1. amorphous Si3N4 with 4.3 NH2 and 4.3 NH per nm², reaction [C5H7O2]* + HfI4 → I* + [C5H7O2]HfI3 at a full inhibitor layer of acetylacetone (enol) (bound by Hacac + NH2* → C5H7O2* + NH3; 3.4 per nm²), less one molecule per cell,, 1.16 nm² cell, gas at 10 Pa: transition-state theory on ωB97M-V//r2SCAN+rVV10 (remark: not checked against measurements; its edge-sharing tetrahedra may be unusually reactive; one patch of a glass that a learned potential made; the slab has a lower form; with estimated vibrations) log10(net TOF / s⁻¹) at 150 °C, without competing reactions -10.3, log10(net TOF / s⁻¹) at 250 °C, without competing reactions -5.9, log10(net TOF / s⁻¹) at 350 °C, without competing reactions -3.5
2. amorphous Al2O3 surface with an OH density of 7.2 nm⁻², reaction O-H* + SiMe3(NMe2) → O-SiMe3* + HNMe2 (SiMe3(NMe2) = (dimethylamino)trimethylsilane), 1.11 nm² supercell, gas pressure 10 Pa: transition-state theory on rev-vdW-DF2//r2SCAN+rVV10 (remark: this method missed its lab check on sticking probabilities; a higher saddle may lie on the way; one patch of a glass that a learned potential made; the saddle may be that of another motion; the slab has a lower form) log10(net TOF / s⁻¹) at 150 °C, without competing reactions -1.0, log10(net TOF / s⁻¹) at 250 °C, without competing reactions -1.4, log10(net TOF / s⁻¹) at 350 °C, without competing reactions -1.6, log10(net TOF / s⁻¹) at 450 °C, without competing reactions -1.8
3. amorphous HfO2 with 6.7 OH per nm², reaction O-H* + HfCp2Cl2 → O-Hf(C5H5)Cl2* + CpH (HfCp2Cl2 = dichlorobis(cyclopentadienyl)hafnium) at a full inhibitor layer of butanethiol (bound by BuSH + OH* → C4H9S* + H2O; 3.3 per nm²), 1.19 nm² cell, gas at 10 Pa: transition-state theory on HSE06-D3(BJ)//r2SCAN+rVV10 (remark: not checked against measurements; a surface atom is drawn up, over an unknown barrier; from a constrained structure, not a true saddle; one patch of a glass that a learned potential made; with estimated vibrations) log10(net TOF / s⁻¹) at 150 °C, without competing reactions -19.4, log10(net TOF / s⁻¹) at 250 °C, without competing reactions -16.1, log10(net TOF / s⁻¹) at 350 °C, without competing reactions -13.9
4. pristine Ru(0001), reaction Ru(tmm)(CO)3 → C7H5O3Ru* + H* (by C-H scission; Ru(tmm)(CO)3 = tricarbonyl(trimethylenemethane)ruthenium) at a full inhibitor layer of trimethylamine (bound by NMe3 → C3H8N* + ½ H2; 3.2 per nm²), 1.57 nm² supercell, gas pressure 10 Pa: transition-state theory on rev-vdW-DF2//r2SCAN+rVV10 (remark: not checked against measurements; assumes that the H is carried off; with estimated vibrations) log10(net TOF / s⁻¹) at 150 °C, without competing reactions -10.2, log10(net TOF / s⁻¹) at 250 °C, without competing reactions -8.5, log10(net TOF / s⁻¹) at 350 °C, without competing reactions -7.3
5. pristine W(110), reaction Hf(MeCp)2Me(OMe) → Hf(MeCp)2(OMe)* + Me* (Hf(MeCp)2Me(OMe) = methoxo(methyl)bis(methylcyclopentadienyl)hafnium) at a full inhibitor layer of (dimethylamino)trimethylsilane (bound by SiMe3(NMe2) → SiC5H14N* + ½ H2; 2.0 per nm²), 1.48 nm² supercell, gas pressure 10 Pa: transition-state theory on rev-vdW-DF2//r2SCAN+rVV10 (remark: not checked against measurements; a product has no bond to the surface, and might desorb; an unconfirmed saddle; the inhibitors move aside, over an unknown barrier; with estimated vibrations) log10(net TOF / s⁻¹) at 150 °C, without competing reactions -20.4, log10(net TOF / s⁻¹) at 250 °C, without competing reactions -17.5, log10(net TOF / s⁻¹) at 350 °C, without competing reactions -16.6
6. amorphous SiO2 surface with an OH density of 4.1 nm⁻², reaction [C4H9O3P]H* + Hf(NEtMe)4 → [C4H9O3P]Hf(NEtMe)3* + HNEtMe (Hf(NEtMe)4 = tetrakis(ethylmethylamido)hafnium) at a full inhibitor layer of butylphosphonic acid (bound by BuPO3H2 + OH* → PC4H10O3* + H2O; 3.4 per nm²), 1.45 nm² supercell, gas pressure 10 Pa: transition-state theory on ωB97M-V//r2SCAN+rVV10 (remark: not checked against measurements; a chelated product may be lower; from a constrained structure, not a true saddle; one patch of a glass that a learned potential made; the slab has a lower form; the top may be a constrained point on the way into the layer; with estimated vibrations) log10(net TOF / s⁻¹) at 150 °C, without competing reactions -0.7, log10(net TOF / s⁻¹) at 250 °C, without competing reactions -2.0, log10(net TOF / s⁻¹) at 350 °C, without competing reactions -2.9
7. TiN(111), with a full layer of O in the places of the next N, and H on one O in three, reaction O-H* + Mo(NMe2)4 → O-Mo(NMe2)3* + HNMe2 (Mo(NMe2)4 = tetrakis(dimethylamido)molybdenum), 0.93 nm² cell, gas at 10 Pa: transition-state theory on optB88-vdW//r2SCAN+rVV10 (remark: r2SCAN+rVV10 missed its lab check on sticking probabilities; a lower, reacted state exists; from a constrained structure, not a true saddle; with estimated vibrations) log10(net TOF / s⁻¹) at 150 °C, without competing reactions 4.2, log10(net TOF / s⁻¹) at 250 °C, without competing reactions 4.1, log10(net TOF / s⁻¹) at 350 °C, without competing reactions 4.1, log10(net TOF / s⁻¹) at 450 °C, without competing reactions 3.6
8. pristine Mo(110), reaction Mo(NtBu)2(NMe2)2 → Mo(NtBu)(NMe2)2* + NtBu* (Mo(NtBu)2(NMe2)2 = bis(tert-butylimido)bis(dimethylamido)molybdenum) at a full inhibitor layer of butanal (bound by butanal → C4H7O* + ½ H2; 5.9 per nm²), 1.54 nm² supercell, gas pressure 10 Pa: transition-state theory on optB88-vdW//r2SCAN+rVV10 (remark: not checked against measurements; a structure isn't fully relaxed; a surface atom is drawn up, over an unknown barrier; from a constrained structure, not a true saddle; its electronic state is in doubt; the final products' energy is unknown; the inhibitors move aside, over an unknown barrier; with estimated vibrations) log10(net TOF / s⁻¹) at 150 °C, without competing reactions -65.6, log10(net TOF / s⁻¹) at 250 °C, without competing reactions -54.3, log10(net TOF / s⁻¹) at 350 °C, without competing reactions -46.6